DFT results

| Formula | Symmetry | Case | Theory | Remark | Result |
|---|---|---|---|---|---|
| rhombohedral Y2SbTe (11-20) surface | R-3m | 6.5 Å thick | PET-OMat-S (machine-learned potential) | - | surface energy σ 0.90 J m-2 |
| Ti5Te | Cmmm | - | GGA-PBEsol | - | E_f -0.23 eV/atom |
| PtTe5 | P2/m | - | GGA-PBEsol | - | electronic density of states near the Fermi level (within about 0.2 eV) 0.313 states/eV per atom; GH 24.10 GPa; polycrystalline Young's modulus (Hill) 61.35 GPa; VRH Poisson's ratio 0.273; longitudinal wave velocity of the polycrystalline aggregate 3.073 km s⁻¹; polycrystalline transverse sound velocity 1.718 km s⁻¹ |
| BaAl2O4 | P6322 | Zr substituting for Al, 1 in 12 | GGA-PBEsol | doubtful: two programs disagree under PBEsol | substitution energy E_sub 1.58 eV |
| tetragonal Hf5Co4Zn (110) surface | P4/mmm | 8.9 Å thick | HSE06 hybrid DFT | - | calculated band gap 0.00 eV |
| rhombohedral Mg2SeTe | R-3m | - | GGA-PBEsol | - | lowest optical-branch frequency at the BZ center (negative for an imaginary mode) 79.03 cm⁻¹ |
| IrGe4 | P3121 | Mo substituting for Ge (site 1 of 3), 1 in 24 | HSE06 hybrid DFT | doubtful: it includes the strain energy of another functional's geometry | substitution energy E_sub 1.20 eV |
| orthorhombic AgCu (001) surface | Cmmm | 12.4 Å thick | HSE06 hybrid DFT | - | electronic density of states near the Fermi level (within about 0.2 eV) 0.225 states/eV per atom |
| tetragonal ZrMnPt2 | I-4m2 | - | r2SCAN meta-GGA | - | electronic density of states near the Fermi level (within about 0.2 eV) 0.356 states/eV per atom; mean Fermi velocity ⟨vF⟩ 5.210 10⁵ m/s; spin polarization near the Fermi level -32.74 %; highest spin moment of any atom 3.796 μ_B |
| cubic BaSr3Pd | Pm-3m | Ag(Pd), 12.5% Ag doping | AM05 | - | electronic density of states near the Fermi level (within about 0.4 eV) 0.893 states/eV per atom |
| Ca3Pt2Au | Cmmm | - | r2SCAN meta-GGA | - | volume per atom 21.8 Å³ per atom |
| beta-GaTe | - | Cd(Te), on 1 of 16 sublattice sites | HSE06+D3(BJ) | - | calculated energy separation between the highest filled and lowest empty states 0.000 eV |
| CsRb2Cr3Se6 | Cm | - | mBEEF | - | hole effective mass mh* harmonically averaged over directions 1.367 m₀; highest spin moment of any atom 3.269 μ_B; excess enthalpy over a mechanical mixture of R3m RbCrSe2 and R3m CsCrSe2 3.773 meV/atom |
| tetragonal Rb2CuAuI6 | I4/mmm | - | GGA-PBEsol | - | volume per atom 37.2 Å³ per atom |
| trigonal NaTl2CrCl6 (11-20) surface | P-3m1 | 6.9 Å thick | r2SCAN+rVV10 | doubtful: it includes the strain energy of another functional's geometry | surface energy σ 0.18 J m-2 |
| Ga3Al5As8 | Pmm2 | neutral Ga vacancy (site 2 of 2), 64-atom cell, from the pure elements | GGA-PBEsol | doubtful | E_form 3.63 eV |